DFT results

With LDA, we obtain for brownmillerite-type Ca₂Fe₂O₅ a heat of formation of -2.3 eV/atom. When it is measured, the formation enthalpy is -511.3 kcal/mol (298 K).
With revPBE, we obtain for NdTe2 [P4/nmm] a lattice constant a of 4.552 Å and a c of 9.217 Å. In the lab, it shows a = 4.377, c = 9.06 Å (Cu2Sb type).
With HSE, we obtain for KBO₂ [R3̄c] a lattice constant a of 12.744 Å and a c of 7.395 Å. In experiments on it, a = 12.77, c = 7.35 Å.
Calculations on Ca2Ta2O7 [C2] with RPBE yield a lattice constant a of 12.936 Å, a lattice parameter b of 7.515 Å, a c of 43.350 Å and a ∠(a, c) of 95.69 °.